DFT results

DFT (r2SCAN) run on CaRh2GaGe (P4/nmm) finished: unscreened plasma frequency = 4.43 eV, RMS Fermi velocity = 5.86 ×10⁵ m/s, ρ0 × λ = 15.4 ×10⁻¹⁶ Ω m², minimum unscreened plasma frequency = 3.93 eV, plasma frequency along the direction where it is highest = 4.66 eV, resistivity–mean free path product along the best axis = 13.5 ×10⁻¹⁶ Ω m²
DFT (r2SCAN) run on HfTaW (Imma) finished: interband ε2 at 0.5 eV = 50, interband ε2 at 0.75 eV = 40, interband ε2 at 1 eV = 36, interband ε2 at 1.25 eV = 33, interband ε2 at 1.5 eV = 26, interband ε2 at 2 eV = 27
DFT (r2SCAN) run on Ca5Si4 (C2/m) finished: ρ × λ (worst axis) = 118 ×10⁻¹⁶ Ω m²
DFT (r2SCAN) run on YMg3Ni (P2_1/m) finished: 44 component of the elastic stiffness tensor in Voigt notation = 11.9 GPa, 55 component of the elastic stiffness tensor in Voigt notation = 11.7 GPa, 66 component of the elastic stiffness tensor in Voigt notation = 34.2 GPa, 15 component of the elastic stiffness tensor in Voigt notation = 11.8 GPa, 25 component of the elastic stiffness tensor in Voigt notation = -2.3 GPa, 35 component of the elastic stiffness tensor in Voigt notation = -5.3 GPa
r2SCAN+rVV10 shifted to the HSE06 gap run on C14H18O3 (P2_1) finished: refractive index extrapolated to infinite wavelength = 1.69, optical permittivity ε_opt = 2.85, refractive index at a wavelength of 589 nm = 1.72, birefringence Δn at long wavelengths = 0.190, Δn at 589 nm = 0.215, Abbe value = 32
DFT (r2SCAN) run on TiMoAuAl (Pmmm) finished: interband ε2 at 0.5 eV = 50, interband ε2 at 0.75 eV = 36, interband ε2 at 1 eV = 39, interband ε2 at 1.25 eV = 47, interband ε2 at 1.5 eV = 36, interband ε2 at 2 eV = 18
hybrid DFT (HSE06) run on KNiPuF6 (P312) finished: maximum absolute site-projected moment within Pu spheres = 4.38 μ_B, maximum absolute site-projected moment within Ni spheres = 1.76 μ_B
DFT (r2SCAN) run on Mg3Ir (P63cm) finished: 11 component of the elastic stiffness tensor in Voigt notation = 135 GPa, 12 component of the elastic stiffness tensor in Voigt notation = 67.4 GPa, 13 component of the elastic stiffness tensor in Voigt notation = 45.5 GPa, 33 component of the elastic stiffness tensor in Voigt notation = 146 GPa, 44 component of the elastic stiffness tensor in Voigt notation = 29.4 GPa
r2SCAN+rVV10 run on Na3Y2BiSe6 (C2/m) finished: ΔHf = -1.61 eV atom⁻¹
DFT (r2SCAN) run on ordered TiGe0.25Si0.75 (P2_1/m) finished: unscreened Drude plasma energy = 2.32 eV, lowest bare plasma energy over all polarisations = 2.26 eV, lowest plasmon excitation energy = 18.91 eV, solar absorptance αs (opaque) = 46 %, fraction of daylight transmitted by a 10-nm-thick film = 27 %, hyperbolic bandwidth = 0.00 eV
DFT (r2SCAN) run on HfNi6Ga (P4/mmm) finished: magnetic polarization J = 0.067 T, spin polarization at the Fermi level = -74 %
DFT (r2SCAN) run on Pt5GaSi (P4/mmm) finished: volume = 15.2 Å³/atom
hybrid DFT (HSE06) run on TcC4H6S4 (C2/m) finished: calculated min. direct gap = 2.50 eV, calculated band gap including spin-orbit coupling = 2.34 eV
DFT (r2SCAN) run on RbPuWO6 (Imma) finished: electron m* (∥ b) = 10 m0, electron mass parallel to the c-axis = 15 m0, electron effective mass along a = 20 m0
DFT (r2SCAN) run on TiPd2Pt9 (P4/mmm) finished: Fermi-level density of states g(EF) in the presence of SOC = 1.10 per eV per atom
DFT (r2SCAN) run on Cu4Au3Zn2 (P-1) finished: Bader volume averaged over Cu sites = 11.8 Å³, Bader volume averaged over Au sites = 18.7 Å³, Bader volume averaged over Zn sites = 11.6 Å³
DFT (r2SCAN) run on L10 CoPt (P4/mmm) finished: unscreened plasma frequency = 6.98 eV, RMS Fermi velocity = 6.00 ×10⁵ m/s, ρ0 × λ = 7.32 ×10⁻¹⁶ Ω m², minimum unscreened plasma frequency = 6.38 eV, plasma frequency along the direction where it is highest = 7.26 eV, resistivity–mean free path product along the best axis = 6.67 ×10⁻¹⁶ Ω m²
r2SCAN+rVV10 run on Cs2CoTiS4 (Fddd) finished: Bader volume averaged over Cs sites = 38.4 Å³, Bader volume averaged over Co sites = 12.9 Å³, Bader volume averaged over Ti sites = 10.0 Å³, Bader volume averaged over S sites = 34.7 Å³
r2SCAN+U run on YbMn4Cm3O12 (Pm) finished: Cm 6d orbital occupancy per atom = 1.2, centre of gravity of the filled curium 6d states with respect to the Fermi energy = -4.33 eV, Cm 5f orbital occupancy per atom = 7.1, centre of gravity of the filled curium 5f states with respect to the Fermi energy = -1.70 eV, O 2p orbital occupancy per atom = 5.0, occupied O 2p band centre relative to EF = -3.81 eV
DFT (r2SCAN) run on PrPtF7 (P2_1/c) finished: G = 25.7 GPa, E = 64.9 GPa, Poisson ratio = 0.26, mass density = 5.63 g/cm³, bulk modulus under hydrostatic loading = 42.2 GPa, universal anisotropy index A^U = 3.6
hybrid DFT (HSE06) run on SnV3S6 (P6_3/mcm) finished: calculated E_gap = 0.51 eV
DFT (r2SCAN) run on V5Ir4Pd (P4/mmm) finished: V 3d PDOS at EF (states/eV/V atom) = 1.27, Ir 5d PDOS at EF (states/eV/Ir atom) = 0.47, Pd 4d PDOS at EF (states/eV/Pd atom) = 0.16
r2SCAN+U run on ZnFeGeO4 (P4_122) finished: main component Vzz of the EFG tensor at Zn = 2.65 ×10²¹ V/m², EFG asymmetry parameter η at the Zn site = 0.93, absolute value of the nuclear quadrupole coupling constant of zinc = 7.81 MHz, highest ν_NQR(Zn) = 2.09 MHz, main component Vzz of the EFG tensor at Fe = 17.2 ×10²¹ V/m², EFG asymmetry parameter η at the Fe site = 0.21
r2SCAN+rVV10 run on C12H11N5O2S (P-1) finished: Bader volume averaged over C sites = 9.5 Å³, Bader volume averaged over H sites = 5.9 Å³, Bader volume averaged over O sites = 14.6 Å³, Bader volume averaged over N sites = 13.3 Å³, Bader volume averaged over S sites = 32.5 Å³